Sb2TeSe3 [P21/m] | r2SCAN+rVV10 | calculated density: 5.77 g/cm3 | cohesive energy (E_coh): 2.89 eV/atom
ordered Pd2In0.5Al0.5 [Pmc21, #26] | r2SCAN+rVV10 | calculated density: 10.27 g/cm3 | energy above the convex hull of competing phases: 17 meV per atom | cohesive energy (E_coh): 4.71 eV/atom | DOS at the Fermi level: 0.39 per eV per atom
CoGeTeO6 [Cmm2, #35] | r2SCAN+U | calculated density: 6.29 g/cm3
Ti3SnO8 [P2, #3] | r2SCAN+rVV10 | calculated density: 5.11 g/cm3 | energy above the convex hull of competing phases: 16 meV per atom | cohesive energy (E_coh): 6.42 eV/atom
NbW3Mo2 [Imma] | r2SCAN meta-GGA | calculated density: 14.37 g/cm3 | energy above the convex hull of competing phases: 9 meV per atom | cohesive energy (E_coh): 7.00 eV/atom | DOS at the Fermi level: 0.40 per eV per atom
Hf4N5 [R-3m, #166] | r2SCAN meta-GGA | calculated density: 12.11 g/cm3 | energy above the convex hull of competing phases: 119 meV per atom | cohesive energy (E_coh): 7.31 eV/atom | DOS at the Fermi level: 0.16 per eV per atom
stibnite-type Bi2S3 | r2SCAN+D4 | calculated density: 6.75 g/cm3 | energy above the convex hull of competing phases: -83 meV per atom [observed: density 6.73 g/cm³]
RbHf4Ta2N9 [C2/m] | r2SCAN meta-GGA | calculated density: 8.24 g/cm3 | cohesive energy (E_coh): 6.87 eV/atom
In3TaS4 [I-43m] | r2SCAN meta-GGA | calculated density: 4.87 g/cm3 | energy above the convex hull of competing phases: 187 meV per atom | cohesive energy (E_coh): 4.04 eV/atom
CsCuTeS7 [C2] | r2SCAN+rVV10 | calculated density: 3.24 g/cm3 | cohesive energy (E_coh): 3.13 eV/atom
RbNbTeO6 [Ima2] | r2SCAN meta-GGA | calculated density: 4.88 g/cm3 | energy above the convex hull of competing phases: -94 meV per atom | cohesive energy (E_coh): 5.01 eV/atom
Y3O2 [P-3m1, #164] | r2SCAN meta-GGA | calculated density: 4.32 g/cm3 | energy above the convex hull of competing phases: 163 meV per atom | cohesive energy (E_coh): 6.03 eV/atom | DOS at the Fermi level: 0.31 per eV per atom